First-principles data

Mo at the coherent Σ3 (112)[1-10] twin STGB of W (bcc), substituting for W, 1.36 solute atoms per nm² by r2SCAN + Landauer transport (remark: this method missed its lab check on pure metals' clean boundaries; may not be converged) → specific resistance added to the clean boundary's -0.008 fΩ m², specific resistance 0.987 fΩ m², mean electron reflection probability 45.3 %, Landauer conductance per area 0.4584 ×10¹⁵ S/m²
Sn_Al at the (211) twin boundary in θ-CuAl2, 2.71 solute atoms per nm² by PBEsol + Landauer transport (remark: the same calculation in r2SCAN missed its lab check on pure metals' clean boundaries; may include another fault beside the boundary; may not be converged) → specific resistance added to the clean boundary's 0.016 fΩ m², specific resistance 0.883 fΩ m², mean electron reflection probability 46.6 %, Landauer conductance per area 0.5274 ×10¹⁵ S/m²
chlorine at the Σ19 (331)[1-10] symmetric tilt grain boundary in fcc copper, substituting for Cu, 3.59 solute atoms per nm² by LAK + Landauer transport (remark: the same calculation in r2SCAN missed its lab check on pure metals' clean boundaries; the solute changed the boundary's structure; may not be converged) → specific resistance added to the clean boundary's 0.325 fΩ m², specific resistance 0.589 fΩ m², mean electron reflection probability 40.5 %, Landauer conductance per area 0.6879 ×10¹⁵ S/m²
Cu occupying Ru sites at a symmetric tilt boundary in CsCl-type RuAl (Σ = 5, boundary plane (210), tilt axis [001]), 2.51 solute atoms per nm² by r2SCAN + Landauer transport (remark: this method missed its lab check on pure metals' clean boundaries; the solute hardly binds there; the solute's site lies off the boundary plane; may not be converged) → specific resistance added to the clean boundary's 0.060 fΩ m², specific resistance 1.87 fΩ m², mean electron reflection probability 71.4 %, Landauer conductance per area 0.3820 ×10¹⁵ S/m²
Ni solute at the fcc Al Σ3 (111)[1-10] STGB (coherent twin), substituting for Al, 7.24 solute atoms per nm² by LAK + Landauer transport (remark: the same calculation in r2SCAN missed its lab check on pure metals' clean boundaries; the solute hardly binds there; the solute's site lies off the boundary plane; may not be converged) → specific resistance added to the clean boundary's 0.344 fΩ m², specific resistance 0.479 fΩ m², mean electron reflection probability 39.6 %, Landauer conductance per area 0.8268 ×10¹⁵ S/m²
Mo at the Σ = 9 (221)[1-10] symmetric tilt grain boundary in fcc Ir, substituting for Ir, 4.51 solute atoms per nm² by PBEsol + spin-orbit coupling + Landauer transport (remark: the same calculation in r2SCAN missed its lab check on pure metals' clean boundaries; may not be converged) → specific resistance added to the clean boundary's 0.218 fΩ m², specific resistance 0.890 fΩ m², mean electron reflection probability 62.5 %, Landauer conductance per area 0.7024 ×10¹⁵ S/m²
Mn at the Σ = 9 (114)[1-10] symmetric tilt grain boundary in fcc Rh, substituting for Rh, 0.82 solute atoms per nm² by LDA + Landauer transport (remark: the same calculation in r2SCAN missed its lab check on pure metals' clean boundaries; what a magnetic solute adds depends strongly on the functional; may not be converged) → specific resistance added to the clean boundary's 0.036 fΩ m², specific resistance 0.453 fΩ m², mean electron reflection probability 51.7 %, Landauer conductance per area 1.140 ×10¹⁵ S/m²
Mn at the symmetric Σ9 (221)[1-10] tilt GB in Mo (bcc), substituting for Mo, 3.36 solute atoms per nm² by LDA + Landauer transport (remark: the same calculation in r2SCAN missed its lab check on pure metals' clean boundaries; the functionals differ widely on the added resistance; what a magnetic solute adds depends strongly on the functional; the functionals differ on the solute's moment; may not be converged; its magnetic state is unsure) → specific resistance added to the clean boundary's -0.085 fΩ m², specific resistance 0.746 fΩ m², mean electron reflection probability 48.3 %, Landauer conductance per area 0.6478 ×10¹⁵ S/m²
Ru occupying Si sites at the (113) twin plane in C54 TiSi2, 2.79 solute atoms per nm², with a the shortest axis and c the longest by r2SCAN + Landauer transport (remark: this method missed its lab check on pure metals' clean boundaries; the solute changed the boundary's structure; may not be converged) → specific resistance added to the clean boundary's 0.030 fΩ m², specific resistance 1.70 fΩ m², mean electron reflection probability 50.6 %, Landauer conductance per area 0.2969 ×10¹⁵ S/m²
Zn substituting for Ni at the Σ9 (221)[1-10] symmetric tilt grain boundary in CsCl-type NiAl, 4.06 solute atoms per nm² by PBEsol + Landauer transport (remark: the same calculation in r2SCAN missed its lab check on pure metals' clean boundaries; a lower structure may exist; may not be converged) → specific resistance added to the clean boundary's -0.090 fΩ m², specific resistance 0.968 fΩ m², mean electron reflection probability 50.7 %, Landauer conductance per area 0.5236 ×10¹⁵ S/m²
Mn at the (11-24)[1-100] symmetric tilt grain boundary in hcp Ru, substituting for Ru, 3.1 solute atoms per nm² by r2SCAN + Landauer transport (remark: this method missed its lab check on pure metals' clean boundaries; what a magnetic solute adds depends strongly on the functional; may not be converged) → specific resistance added to the clean boundary's -0.055 fΩ m², specific resistance 0.687 fΩ m², mean electron reflection probability 54.8 %, Landauer conductance per area 0.7967 ×10¹⁵ S/m²